DFT results

(10-11) grain boundary in Ru with O in hole 2 and C in hole 3 and O for its tight atom, in a 4-fold cell
functional: PET-MAD (a learned potential)
E$_{seg}$ per defect: -0.456 eV
grain boundary formation energy: -0.0170 J/m2
grain boundary excess volume: 0.443 Å

oxygen on V(110), after 1 L of O2 at 250 K
functional: kinetic Monte Carlo on PET-MAD (a learned potential)
atomic oxygen coverage Θ: 0.33 ML